First-principles data

Task: estimate the r2SCAN result for the (10-12) surface of ZnNi2O3 (P-3m1).
Answer: surface energy per unit area 1.02 J m⁻²

Task: estimate the PBEsol result for MgTi6In (Fm-3m, cubic).
Answer: net magnetic moment μ 0.00 μ_B/atom

Task: estimate the r2SCAN+rVV10 result for Si2OS3 (R-3).
Answer: bulk modulus 27 GPa

Q: What does r2SCAN give for GaAl3N4 (Pmn2_1, orthorhombic)?
A: The atomic volume is 10.6 Å³ per atom.